## polar orthorhombic (Pca21) HfO2 with In on 6.25% of the cation sites and compensating vacancies on 1.56% of the O sites, film orientation (001), biaxial strain +2%, one Hf30In2O63 SQS, switching path: uniform, via Pbcm, oxygen through the cation planes
r2SCAN results
remark: not checked against measurements
switching barrier: 198.1 meV per formula unit
energy of the reversed state relative to the start, with the dopants left in place: 12.4 meV per formula unit
spontaneous polarization (half the charge switched along c): 72.2 μC/cm²